Computed values

AuCuSn8 (C222) by PET-OMat-S (machine-learned potential) → formation energy -0.04 eV/atom
YScAlN3 (Pm), neutral Al vacancy (6-fold site), 24-atom cell by DFT-PBE (remark: doubtful: the moment doesn't fit the electron count, so bands are partly filled on this k-mesh) → computed maximum bandgap in the neighbourhood of the Fermi energy 0.575 eV, computed energy separation between the highest filled and lowest empty states 0.000 eV
tetragonal RbAu4In2 (I4/mcm), neutral In-on-Au antisite (In_Au), 28-atom cell by DFT-r2SCAN → electronic DOS in a window of about ±0.4 eV centered on the Fermi energy 0.343 states/eV per atom
orthorhombic CoNiB (Fmmm) by SevenNet-l3i5 (machine-learned potential) → formation energy -0.26 eV/atom
beta-Ti3Au, Ag atom occupying an Au lattice site (Ag_Au), 25% Ag by DFT-PBEsol → electronic DOS in a window of about ±0.4 eV centered on the Fermi energy 1.118 states/eV per atom
rhombohedral Li4TaNb3O12 (R3) by DFT-r2SCAN (remark: doubtful) → average electron effective mass 1.32 m_e
TiNbB2 (Amm2), (010) surface, 6.6 Å film by DFT-PBE → vacuum work function 3.90 eV
Bi2InSbTe6, 2D form by HSE06@PBE (remark: doubtful) → CBM depth below vacuum 4.57 eV
TiTaSi4 (P21/m), (010) surface, 3.6 Å film by DFT-PBE → mean nearest-neighbour distance 2.464 angstrom, slab thickness between the outermost nuclei 2.166 angstrom, shortest nearest-neighbor distance 2.369 angstrom
tetragonal Li2AgNbS4 (P-42m) by PET-MAD-S 1.6+D3(BJ) (machine-learned potential) → V/N 26.8 Å^3/atom
Sc2InCu3O6 (C2/m) by DFT (LDA) → V/N 12.7 Å^3/atom
monoclinic ordered Cs0.2K0.8 (C2/m), (010) surface, 14.7 Å film by optB86b-vdW → vacuum work function 2.46 eV